Simulation summary

* In$_6$AlPSb$_6$ (space group Imm2): HSE06 hybrid DFT calculated bandgap 0.27 eV
* PdNi2InSb (space group P3m1), +1% biaxial strain in the (0001) plane: r2SCAN meta-GGA calculated bandgap 0.00 eV
* K$_2$UO$_4$ (space group I4/mmm), +3% biaxial strain in the (100) plane: DSH calculated bandgap 6.23 eV
* In$_2$O$_3$ (space group Cmc2$_1$), +3% biaxial strain in the (001) plane, other dimensions held: HSE06 hybrid DFT calculated bandgap 2.42 eV [measured: unstrained In2O3 (Ia-3): band gap = 2.6 eV]